{"formula": "the reaction MoCp(CO)2(NO)* → Mo(CO)2(NO)* + (Cp)* on Mo(110) precovered with 1.7 (Cp) per nm²", "case": "1.75 nm² cell", "xc": "harmonic transition-state theory on r2SCAN+rVV10//rev-vdW-DF2", "remark": "the same calculation in rev-vdW-DF2 missed its lab check on clean surfaces' barriers; the barrier may be too high, as the path starts above the reactants' lowest state; may be too fast, as any rise to the separated fragments isn't counted", "log10(sr) at 300 °C, with sr the reactive sticking coefficient without blocking by the layer": 0.0}
{"formula": "amorphous In-Ga-Zn oxide (In:Ga:Zn = 1:3:2)", "case": "O atom (bonded to 1 In, 1 Ga and 1 Zn; 2.86 Å from the defect) at interstitial H (charge +1; as a hydroxyl; nearest metals Zn at 2.4 Å, Zn at 2.5 Å, In at 2.6 Å, Ga at 2.6 Å and In at 2.7 Å)", "xc": "HSE06 on r2SCAN geometries", "remark": "such values missed their lab check; a learned potential made the glass", "¹⁷O quadrupole coupling C_Q (eQV_zz/h) [MHz]": 5.54}
{"formula": "CH3CNHC* → CH3CNC* + H* on Ru(0001)", "xc": "optB88-vdW//rev-vdW-DF2", "remark": "not checked against measurements", "reaction energy with each species adsorbed separately [eV]": -0.12}
{"formula": "the reaction CF2* → CF* + F* on Co(0001)", "xc": "RPBE//rev-vdW-DF2", "activation barrier relative to the adsorbed reactant [eV]": 0.28}
{"formula": "am-InGaZnO4", "case": "O atom (bonded to 2 Ga and 1 Zn; 3.70 Å from the defect) at an O vacancy holding one H (charge +1; as H on metal; the missing O was bonded to 2 Ga and 2 Zn; nearest metals Zn at 1.7 Å, Ga at 1.7 Å, Ga at 2.3 Å, Zn at 2.6 Å and Zn at 3.6 Å)", "xc": "r2SCAN", "remark": "such values missed their lab check; a learned potential made the glass", "¹⁷O quadrupole coupling C_Q (eQV_zz/h) [MHz]": 4.67, "quadrupole asymmetry parameter η": 0.47}
{"formula": "zinc-blende GaAs", "sg": "F-43m", "case": "Ta replacing Ga (TaGa), neutral, 2 unpaired electrons, 1e20 defects/cm³", "xc": "HSE06 (partly with r2SCAN force constants) + T-matrix and Boltzmann transport", "remark": "the same calculation in r2SCAN missed its lab check; leaves out scattering by the defect's spin or reorientation; from a small supercell, whose images affect the defect strongly", "phononic thermal conductivity kph at 200 K [W/m-K]": 37.2, "phononic thermal conductivity kph at 400 K [W/m-K]": 21.1, "phononic thermal conductivity kph at 600 K [W/m-K]": 14.8}
{"formula": "α-quartz SiO2", "sg": "P3_221", "case": "S replacing O (SO), charge +1, spin 1/2, about C1 symmetry, nucleus: O with 2 Si at 1.59 to 1.63 Å, 2.87 Å from the atom with the most spin", "xc": "HSE06", "oxygen-17 hyperfine interaction tensor eigenvalue closest to zero [MHz]": -1.22, "oxygen-17 hyperfine interaction tensor eigenvalue with the middle absolute value [MHz]": -1.32, "principal component of A(¹⁷O) with the largest absolute value [MHz]": -16.5, "core contribution to the ¹⁷O Fermi contact term [MHz]": 3.90}
{"formula": "amorphous indium zinc oxide with an atomic In:Zn ratio of 1:3", "case": "O atom (bonded to 1 In and 3 Zn at 1.94 to 2.24 Å), defect-free, quenched sample 3", "xc": "HSE06 on r2SCAN geometries", "remark": "such values missed their lab check; a learned potential made the glass", "¹⁷O quadrupole coupling C_Q (eQV_zz/h) [MHz]": -1.84}
{"formula": "Si3H8(ads) → SiH3SiH2(ads) + SiH3(ads) on C49-TiSi2(021) (Si termination, a < c < b)", "xc": "rev-vdW-DF2", "remark": "this method missed its lab check; further bonds break past the saddle", "ETS relative to the gas-phase reactant [eV]": -0.85}
{"formula": "H-containing amorphous SiBCN (8 at.% H, simulated as Si28B24N54C8H10)", "case": "reaction B-C + H2 → B-H + H-C of one molecule with one B-C bond, at one 1.55 Å bond picked as typical, with the attacked B bonded to 2 N and 1 C, and the leaving C to 2 B and 2 Si at angles of 99°, 111° and 118° to the bond", "xc": "transition-state theory on r2SCAN+rVV10", "remark": "not checked against measurements; the glass is a bond-switching model; other bonds change too; this glass's gap and easiest reactions may be those of defects; may be several orders of magnitude too high; no tunnelling or back reaction", "common logarithm of the rate constant in s⁻¹ at T = 25 °C, given a molecule neighboring the bond": -25.9, "log10 of the rate in s⁻¹, normalized per bond, at the equilibrium gas loading for 1 bar and 25 °C": -30.0}
{"formula": "a-Ga2O3:H_i", "case": "180-atom sample no. 8, Fermi level at the conduction band minimum, against ½H2", "xc": "DD-PBE0", "remark": "a learned potential made the glass; not checked against measurements", "formation energy at the most stable site in charge state +1 [eV]": 0.55, "ΔEf(q = -1) at the lowest-energy site, with q = -1 limited to the hydride [eV]": -0.30}
{"formula": "amorphous silicon oxycarbide with 9% C and no H (modelled as Si42C10O64)", "case": "reaction Si-C + NH3 → Si-NH2 + H-C of one molecule with one Si-C bond, at one 1.97 Å bond picked as typical, with the attacked Si bonded to 3 O and 1 C, and the leaving C to 4 Si at angles of 100°, 110° and 111° to the bond", "xc": "PBE0-D3(BJ) on r2SCAN+rVV10 geometries", "remark": "barely checked against measurements; the glass is a bond-switching model; probably about 0.2 eV too low, to judge by coupled cluster on molecules", "barrier height ΔE‡ relative to the infinitely separated molecule and glass [eV]": 3.25}
{"formula": "gas-phase dissociation SiMe(NEt2)⁺ → SiMe + NEt2⁺ (rearranged)", "xc": "ωB97M-V//ωB97X-D3(BJ)", "remark": "not checked against measurements", "dissociation energy D_0 [eV]": 1.67}
{"formula": "the gas-phase protolysis RhH(CO)4 + CH3OH → Rh(CH3O)(CO)4 + H2", "xc": "CCSD(T)//ωB97X-D3(BJ)", "remark": "the same calculation in ωB97M-V missed its lab check on transition metals' reaction enthalpies", "ΔH_rxn at 298 K [kJ/mol]": 99.6}
{"formula": "wurtzite GaN", "sg": "P63mc", "case": "Mg on Ga's site next to interstitial H, charge 0, Cs symmetry, local vibrational mode: the 4th highest of 4, mostly of atoms other than the defect's H, in a phonon gap", "xc": "r2SCAN", "remark": "its lab check passed, but had no case like this", "vibrational frequency in the harmonic approximation [1/cm]": 428, "wavenumber ν̃ in the harmonic approximation for ²H on the defect's H site [1/cm]": 418, "harmonic frequency ω with nitrogen-15 substituted for one nitrogen-14 atom at a distance of 1.03 Å from the defect's hydrogen [1/cm]": 418}
{"formula": "gaseous dimethyl disulfide (Me2S2)", "case": "S atom (bonded to C and S; one of 2 alike), isolated molecule", "xc": "PBEsol ΔSCF on r2SCAN+rVV10 geometries", "S 2p3/2 ionization potential (IP, relative to vacuum, aligned to one experimental line) [eV]": 169.29, "S 2p3/2 chemical shift referenced to the sulfur atom bonded to 2 H in the free H2S molecule [eV]": -0.91}
{"formula": "lone Cu adatom on two epitaxial Mo monolayers strained to the in-plane lattice of the underlying Ta(110)", "xc": "PBEsol", "remark": "the same calculation in r2SCAN+rVV10 missed its lab check on metal adatoms; the added element's arrangement is assumed", "adatom binding energy relative to the free atom (negative = bound) [eV]": -3.670}
{"formula": "amorphous Al2O3 with an amorphous ZrO2 overlayer", "case": "O atom (bonded to 4 Al at 1.85 to 1.91 Å; 4.5 Å from the defect's centre; 3.5 Å into the amorphous Al2O3 from the interface) at an O vacancy (charge +2; 5.2 Å into the amorphous Al2O3 from the interface) in a stack", "xc": "PBEsol ΔSCF on HSE06 geometries", "remark": "atoms' shifts narrowly missed their lab check; one small model of the interface; includes a wider rearrangement of the stack", "defect-induced shift in the O 1s binding energy of the same atom [eV]": 1.83, "initial-state component of the O 1s CLS vs. the same atom in the defect-free cell [eV]": 1.93, "core-hole screening contribution to the O 1s shift with respect to the same atom in the absence of the defect [eV]": -0.10}
{"formula": "gas-phase reaction InEt2(hmds) + H2O → InEt(hmds)(OH) + C2H6", "case": "hmds: bis(trimethylsilyl)amido", "xc": "transition-state theory on PBE0-D3(BJ)", "remark": "not checked against measurements; the barrier from the reactants' complex may be much higher", "log10 of the reaction frequency per molecule (s⁻¹) in 100 Pa of co-reactant at 200 °C": -3.6, "log10 of the reaction frequency per molecule (s⁻¹) in 100 Pa of co-reactant at 300 °C": -2.6, "log10 of the reaction frequency per molecule (s⁻¹) in 100 Pa of co-reactant at 400 °C": -1.9}
{"formula": "pair of neutral F and Re atoms in vacuum", "case": "lowest electronic state found, relative to the separate atoms", "xc": "scalar-relativistic MP2", "remark": "not checked against measurements; lacks spin-orbit coupling, which matters here", "two-body interaction energy at 0.8 Å separation [eV]": 163.9, "two-body interaction energy at 0.9 Å separation [eV]": 94.52, "two-body interaction energy at 1 Å separation [eV]": 54.72, "two-body interaction energy at 1.1 Å separation [eV]": 30.88, "two-body interaction energy at 1.2 Å separation [eV]": 16.41, "two-body interaction energy at 1.3 Å separation [eV]": 7.790}
{"formula": "aqueous conversion of [Ga(C3H4N2)(OH)(H2O)4]²⁺ (octahedral, singlet, ligand bound by 1 ring N, protonated at ring N) to [Ga(C3H4N2)(OH)(H2O)3]²⁺ (trigonal bipyramidal, singlet, ligand bound by 1 ring N, protonated at ring N)", "case": "balanced by liquid water; ligand, in any protonation state: imidazole", "xc": "ωB97M-V/SMD//B3LYP-D4 with no outer waters", "remark": "not checked against measurements", "standard Gibbs free energy change at 25 °C [kJ/mol]": 12.1}
{"formula": "clean Cu(111)", "case": "reaction FC6H4NH2 → C6H5FN* + H* (by N-H scission), 0.88 nm² cell", "xc": "RPBE//r2SCAN+rVV10", "remark": "not checked against measurements", "E(adsorbed products) − E(separated reactants), with the surface annealed [eV]": 1.25}
{"formula": "exchange reaction HfF4(g) + AlH3(g) → HfHF3(g) + AlH2F(g)", "xc": "collision-limit rate theory on CCSD(T)//ωB97X-D3(BJ)", "remark": "not checked against measurements; no saddle was found, and the real rate may be far lower; the pair may be trapped as a complex", "log10 of an upper limit on the rate constant (cm³ molecule⁻¹ s⁻¹) at 100 °C in the high-pressure limit": -11.7, "log10 of an upper limit on the rate constant (cm³ molecule⁻¹ s⁻¹) at 200 °C in the high-pressure limit": -10.9, "log10 of an upper limit on the rate constant (cm³ molecule⁻¹ s⁻¹) at 300 °C in the high-pressure limit": -10.4, "log10 of an upper limit on the rate constant (cm³ molecule⁻¹ s⁻¹) at 400 °C in the high-pressure limit": -10.1}
{"formula": "gas-phase reaction HF + cyclo[OSiH2OSiH2] → HOSiH2OSiH2F", "case": "second reactant: a molecular model of a siloxane ring of two Si; surface modeled: silica", "xc": "transition-state theory with Eckart tunneling on r2SCAN-D4//ωB97X-D3(BJ)", "remark": "not checked against measurements", "log10 rate constant (cm3 molecule-1 s-1, 100 °C, high-P limit)": -15.1, "log10 rate constant (cm3 molecule-1 s-1, 200 °C, high-P limit)": -14.5, "log10 rate constant (cm3 molecule-1 s-1, 300 °C, high-P limit)": -14.2, "log10 rate constant (cm3 molecule-1 s-1, 400 °C, high-P limit)": -13.9}
{"formula": "pair of neutral P and Pd atoms in vacuum", "case": "lowest electronic state found, positive if the Pd end is positive", "xc": "scalar-relativistic r2SCAN", "net electric dipole at a pair distance of 1.2 Å [D]": 0.59, "net electric dipole at a pair distance of 1.3 Å [D]": 0.96, "net electric dipole at a pair distance of 1.4 Å [D]": 1.24, "net electric dipole at a pair distance of 1.5 Å [D]": 1.48, "net electric dipole at a pair distance of 1.6 Å [D]": 1.70, "net electric dipole at a pair distance of 1.8 Å [D]": 2.08}
{"formula": "electron-impact ion-pair formation from gas-phase Sc(NH2) giving Sc⁺ + NH2⁻", "xc": "B2GP-PLYP-D3(BJ)//ωB97X-D3(BJ)", "remark": "not checked against measurements; spin-contaminated", "thermodynamic threshold energy at 0 K [eV]": 9.39}
{"formula": "homogeneous gas-phase silylation step Ga(CH3)3 + SiHCl3 → Ga(SiCl3)(CH3)2 + CH4", "xc": "ωB97X-D3(BJ)", "Ga-Si distance (new bond, first product) [Å]": 2.40, "Ga-Si Mayer BO (bond formed, product 1)": 0.82, "q_Hirshfeld(Ga) in product 1 [e]": 0.44, "H–C internuclear separation for the new bond in the second-listed product [Å]": 1.10, "Mayer bond index for the H-C bond formed in the second product": 1.00}
{"formula": "gas-phase reaction Al(C2H5)I2 → AlI2 + C2H5", "xc": "a collision-limit estimate on r2SCAN-D4//PBE0-D3(BJ) with Lindemann falloff", "remark": "not checked against measurements", "decadic logarithm of the maximum rate coefficient in s⁻¹ at 300 °C in 100 Pa of N2": -6.4}
{"formula": "pair of neutral Ni and Cd atoms in vacuum", "case": "lowest electronic state found, relative to the separate atoms", "xc": "scalar-relativistic r2SCAN", "remark": "not checked against measurements", "two-body interaction energy at 0.7 Å separation [eV]": 608.4, "two-body interaction energy at 0.8 Å separation [eV]": 366.7, "two-body interaction energy at 0.9 Å separation [eV]": 230.5, "two-body interaction energy at 1 Å separation [eV]": 147.3, "two-body interaction energy at 1.1 Å separation [eV]": 94.50, "two-body interaction energy at 1.2 Å separation [eV]": 60.39}
{"formula": "corundum (Al2O3)", "case": "Fe replacing Al (FeAl), in its lowest form at each charge", "xc": "DD-r2SCAN", "remark": "the supercell may bias an open shell's anisotropy; not checked against measurements", "lowest principal value of the force dipole tensor at defect charge q = +1, Fermi level at the top of the valence band (positive when it dilates the crystal) [eV]": -3.0, "elastic dipole tensor, middle principal component, q = +1, EF at VBM, positive if the defect expands the lattice [eV]": -1.7, "P_max(q = +1, EF = E_VBM), largest eigenvalue of the elastic dipole tensor (positive = expansion) [eV]": 6.3}
{"formula": "dissociative attachment process e + HfHF2 → F + HfHF⁻ in the gas phase", "xc": "CCSD(T)//ωB97X-D3(BJ)", "remark": "not checked against measurements", "thermodynamic threshold energy at 0 K [eV]": 6.23}
{"formula": "unsupported 6-cation-layer Hf0.5Zr0.5O2 (100) slab cleaved from the centrosymmetric orthorhombic Pbcn phase", "case": "indexed on a 4.9 × 5.7 × 5.2 Å cell, Hf and Zr in alternate planes, at -1.5% biaxial strain, bare", "xc": "r2SCAN+rVV10", "remark": "not checked against measurements; it may have no barrier to the lower form; only metastable", "vertical distance from cation layer 1 to cation layer 2, counted from the face where the vacuum level is higher [Å]": 2.501, "vertical distance from cation layer 2 to cation layer 3, counted from the face where the vacuum level is higher [Å]": 2.525, "vertical distance from cation layer 3 to cation layer 4, counted from the face where the vacuum level is higher [Å]": 2.471, "vertical distance from cation layer 4 to cation layer 5, counted from the face where the vacuum level is higher [Å]": 2.590, "vertical distance from cation layer 5 to cation layer 6, counted from the face where the vacuum level is higher [Å]": 2.215}